Simulation summary

K2NiF4-type Sr<sub>2</sub>CoO<sub>4</sub> | r²SCAN+U | formation energy: -2.3 eV per atom
CoBe<sub>5</sub> (space group F-43m, #216) | r²SCAN | formation energy: -0.1 eV per atom
AlPO<sub>4</sub> (space group I-4, #82) | r²SCAN0 | formation energy: -2.9 eV per atom [measured: AlPO4 (phase not stated): formation enthalpy -1733.8 kJ/mol (single crystal, 298 K)]
CsFeVO<sub>4</sub> (space group I-4, #82) | r²SCAN | formation energy: -2.2 eV per atom
Ba<sub>2</sub>BiCoO<sub>6</sub> (space group I4/mmm, #139) | HSE | formation energy: -1.8 eV per atom
Ruddlesden–Popper Sr<sub>3</sub>V<sub>2</sub>O<sub>7</sub> | GGA-PBE | formation energy: -2.8 eV per atom
Fe<sub>4</sub>Ta<sub>2</sub>O<sub>9</sub> (space group C2, #5) | r²SCAN+U | formation energy: -2.3 eV per atom
Th2Pt2In (space group Immm) | r²SCAN | formation energy: -1.0 eV per atom
BaCu<sub>2</sub>O<sub>2</sub> (space group C222, #21) | r²SCAN | formation energy: -1.5 eV per atom
NbVInC (space group P-3m1, #164) | r²SCAN | formation energy: -0.5 eV per atom
LiEuAs (space group P-6m2) | r²SCAN | formation energy: -1.1 eV per atom
YBC (space group Cmcm, #63) | HSE | formation energy: -0.5 eV per atom
Fe<sub>2</sub>CrVO<sub>6</sub> (space group R-3, #148) | r²SCAN | formation energy: -2.1 eV per atom
YCo2 (space group Cmcm) | GGA-PBE | formation energy: -0.1 eV per atom
Hg3CdSb4 (space group Pc) | r²SCAN | formation energy: 0.0 eV per atom
Pb<sub>3</sub>Mg<sub>3</sub>(TeO<sub>6</sub>)(PO<sub>4</sub>)<sub>2</sub> (space group P321, #150) | r²SCAN+rVV10 | formation energy: -2.2 eV per atom
Y2MoO6 (space group C2/m) | r²SCAN | formation energy: -3.1 eV per atom
ZrNBr (space group R-3m) | r²SCAN | formation energy: -1.9 eV per atom
Tl<sub>2</sub>GeTe<sub>3</sub> (space group Pnma, #62) | r²SCAN+rVV10 | formation energy: -0.2 eV per atom
ErMnSi (space group Pnma, #62) | r²SCAN | formation energy: -0.7 eV per atom
LaTiO3Br (space group C2/m) | r²SCANh | formation energy: -3.3 eV per atom
Li₃MnH₅ (space group P4/mbm) | r²SCAN | formation energy: -0.3 eV per atom
YTh6Au3 (space group P63mc) | r²SCAN | formation energy: -0.4 eV per atom
TlGaSn<sub>2</sub>Se<sub>6</sub> (space group P1, #1) | r²SCAN | formation energy: -0.5 eV per atom
EuGdN<sub>2</sub> (space group P4/mmm, #123) | r²SCAN | formation energy: -1.4 eV per atom
CaCeNi<sub>4</sub>Al<sub>2</sub> (space group P-6m2, #187) | r²SCAN | formation energy: -0.4 eV per atom
Gd<sub>2</sub>Be<sub>2</sub>O<sub>4</sub>Te (space group C222, #21) | GGA-PBE | formation energy: -2.6 eV per atom
CsNaS (space group Pnma, #62) | HSE | formation energy: -1.1 eV per atom
CaBe(CO<sub>3</sub>)<sub>2</sub> (space group C2, #5) | r²SCAN | formation energy: -2.2 eV per atom
Rb2ThSi3O9 (space group P63/m) | r²SCAN | formation energy: -3.1 eV per atom
CuFeF<sub>5</sub> (space group P-1, #2) | r²SCAN+U | formation energy: -2.3 eV per atom
PrFeSi (space group P4/nmm, #129) | GGA-PBE | formation energy: -0.6 eV per atom